DFT results

## β-Si3N4(0001) functionalized with NH2 at 6.0/nm² and NH at 6.0/nm², band of the wag of NH2 bonded to Hf and Si (mixed with the twist of NH2 bonded to Hf and Si; the 2nd highest in wavenumber of 4 such; one mode per cell) at the reacting site after the step N-H* + HfBr4 → N-HfBr3* + HBr, cell area 1.5 nm²
DFT (PBEsol) results
remark: not checked against measurements; the product may have lower forms; rough, from few k-points
per-cell infrared absorption intensity summed over x and y in the surface plane: 320 km/mol

## Tm-doped polar orthorhombic HfO2 (Pca2₁) with Tm on 12.5% of cation sites and charge-compensating vacancies on 3.12% of O sites, zero stress, one Hf28Tm4O62 SQS supercell, best unconstrained minimum-energy path found for switching 32 f.u.
HSE06 on r2SCAN+rVV10 geometries results
remark: 4f levels left out
calculated bandgap (at the transition state): 5.67 eV

## 4H-SiC in P63mc, Cl on C's site next to vanadium (V, which isn't a vacancy) on Si's site, 4H polytype, charge +2, spin 1, on the quasi-cubic site of C and the quasi-cubic site of Si, about C3v symmetry, nucleus: Si with 4 C at 1.85 to 1.93 Å, 2.68 Å from the atom with the most spin, mean of 3 alike
PBEsol on HSE06 geometries results
remark: the isotropic part lacks core polarization
A_iso(²⁹Si): -19.7 MHz
anisotropic HF interaction constant b for ²⁹Si (defined by A∥ = a + 2b): -0.81 MHz

## amorphous In-Ga-Zn oxide (In:Ga:Zn = 10:1:1), O atom (bonded to 3 In; 3.06 Å from the defect) at an O vacancy holding one H (charge +1; as H on metal; the missing O was bonded to 2 In and 1 Ga; nearest metals Ga at 2.0 Å, In at 2.3 Å, In at 2.7 Å, Zn at 3.7 Å and Ga at 3.8 Å)
r2SCAN meta-GGA results
remark: such values missed their lab check; a learned potential made the glass
nuclear quadrupole coupling constant C_Q of ¹⁷O: 5.42 MHz
EFG tensor asymmetry: 0.36

## adsorbed nickel cluster of 6 atoms on single-layer MoTe2, best structure from the search, no reaction with the substrate
DFT (PBEsol) results
remark: the same calculation in r2SCAN+rVV10 missed its lab check; an atom lies within the surface; includes the cost of raising sunken adatoms to the surface; rests on an intact structure that is metastable against reacting with the surface
−E_form per atom of the adsorbed cluster, relative to isolated adatoms (positive = stable): -0.56 eV
reaction energy for cluster(N) → cluster(N−1) + isolated adatom, all adsorbed: -0.12 eV

## alpha-cristobalite SiO2 (101) surface carrying 4.9 × 10¹⁴ single silanols/cm², band of the free N-H stretch of hydrogen-bonded NH2 bonded to Mo (one mode per cell) at the reacting site after the step O-MoOCl3* + NH3 → O-MoOCl2(NH2)* + HCl (earlier: MoOCl4 binds at O-H and loses Cl as HCl), cell area 1.6 nm²
r2SCAN+rVV10 results
remark: such values missed their lab check in r2SCAN+rVV10; the product may have lower forms
harmonic normal-mode frequency: 3539 cm^-1
ω_harm (D in place of H): 2599 cm^-1

## CCHCCH(O)CH2CH2CC adsorbate on Ir(100)
rev-vdW-DF2 results
net Bader charge of the adsorbate: -1.29 e
adsorbate-induced work function change, one adsorbate per 1.19 nm²: -1.10 eV
harmonic ν_max of the adsorbate: 3016 cm^-1

## clean m-HfO2(001), surface Hf atom (bonded to 6 O, and to F of the adsorbate; 1.2 Å below the adsorbate-free surface's top heavy atom) beside intact adsorbed BF3, at a coverage of 0.95/nm²
r2SCAN ΔSCF on r2SCAN+rVV10 geometries results
remark: its lab check passed, but had no case like this; the surface is metastable, as it has a lower form; partly dissociated, with a bond stretched by over 18%; its calibration, in a metal, may not carry over; at best metastable, as a reacted form is lower; a bond of the surface opens; less sure for a transition metal in a compound
E_B(Hf 4f7/2) (adsorbate-free surface E_vac = 0, calibrated to one experimental line): 22.29 eV